Computed values

At the binary-encounter-Bethe (BEB) theory on Hartree-Fock orbitals with an ωB97M-V threshold level, gaseous NbCl3 (name: niobium trichloride) (remark: not checked against measurements; Hartree-Fock's electronic state may differ from DFT's) shows a total electron-impact ionization cross section at 70 eV of 13.2 Å², a total electron-impact ionization cross section at 100 eV of 12.8 Å², a total electron-impact ionization cross section at 200 eV of 9.99 Å², a total electron-impact ionization cross section at 500 eV of 5.79 Å² and a total electron-impact ionization cross section at 1000 eV of 3.49 Å².

According to binary-encounter-Bethe (BEB) theory on Hartree-Fock orbitals with an ωB97M-V threshold, gaseous HfCp2(OH)2 (name: bis(cyclopentadienyl)dihydroxohafnium) (remark: not checked against measurements; Hartree-Fock's electronic state may differ from DFT's) has a total electron-impact ionization cross section at 70 eV of 28.2 Å², a total electron-impact ionization cross section at 100 eV of 27.7 Å², a total electron-impact ionization cross section at 200 eV of 22.4 Å², a total electron-impact ionization cross section at 500 eV of 13.3 Å² and a total electron-impact ionization cross section at 1000 eV of 8.13 Å².

According to binary-encounter-Bethe (BEB) theory on Hartree-Fock orbitals with an ωB97M-V threshold, gaseous WH2Cl2 (name: dichlorodihydridotungsten) (remark: not checked against measurements; Hartree-Fock's electronic state may differ from DFT's) has a total electron-impact ionization cross section at 70 eV of 11.4 Å², a total electron-impact ionization cross section at 100 eV of 11.0 Å², a total electron-impact ionization cross section at 200 eV of 8.59 Å², a total electron-impact ionization cross section at 500 eV of 4.98 Å² and a total electron-impact ionization cross section at 1000 eV of 3.01 Å².

According to binary-encounter-Bethe (BEB) theory on Hartree-Fock orbitals with an ωB97M-V threshold, gaseous GeMe3(SMe) (name: (methanethiolato)trimethylgermane) (remark: not checked against measurements) has a total electron-impact ionization cross section at 70 eV of 18.9 Å², a total electron-impact ionization cross section at 100 eV of 18.0 Å², a total electron-impact ionization cross section at 200 eV of 13.8 Å², a total electron-impact ionization cross section at 500 eV of 7.90 Å² and a total electron-impact ionization cross section at 1000 eV of 4.74 Å².

According to binary-encounter-Bethe (BEB) theory on Hartree-Fock orbitals with an ωB97M-V threshold, gaseous NbOBr2 (name: dibromooxoniobium) (remark: not checked against measurements; Hartree-Fock's electronic state may differ from DFT's) has a total electron-impact ionization cross section at 70 eV of 12.6 Å², a total electron-impact ionization cross section at 100 eV of 12.1 Å², a total electron-impact ionization cross section at 200 eV of 9.54 Å², a total electron-impact ionization cross section at 500 eV of 5.57 Å² and a total electron-impact ionization cross section at 1000 eV of 3.37 Å².

According to binary-encounter-Bethe (BEB) theory on Hartree-Fock orbitals with an ωB97M-V threshold, gaseous nBu (name: butyl radical) (remark: not checked against measurements) has a total electron-impact ionization cross section at 70 eV of 10.8 Å², a total electron-impact ionization cross section at 100 eV of 10.5 Å², a total electron-impact ionization cross section at 200 eV of 8.33 Å², a total electron-impact ionization cross section at 500 eV of 4.85 Å² and a total electron-impact ionization cross section at 1000 eV of 2.93 Å².

According to binary-encounter-Bethe (BEB) theory on Hartree-Fock orbitals with an ωB97M-V threshold, gaseous GaBr (name: gallium monobromide) (remark: not checked against measurements) has a total electron-impact ionization cross section at 70 eV of 7.48 Å², a total electron-impact ionization cross section at 100 eV of 6.99 Å², a total electron-impact ionization cross section at 200 eV of 5.34 Å², a total electron-impact ionization cross section at 500 eV of 3.18 Å² and a total electron-impact ionization cross section at 1000 eV of 1.98 Å².

At the binary-encounter-Bethe (BEB) theory on Hartree-Fock orbitals with an ωB97M-V threshold level, gaseous Si(NMe2)(OEt) (name: (dimethylamido)(ethoxo)silicon) (remark: not checked against measurements) shows a total electron-impact ionization cross section at 70 eV of 17.4 Å², a total electron-impact ionization cross section at 100 eV of 17.0 Å², a total electron-impact ionization cross section at 200 eV of 13.6 Å², a total electron-impact ionization cross section at 500 eV of 7.98 Å² and a total electron-impact ionization cross section at 1000 eV of 4.84 Å².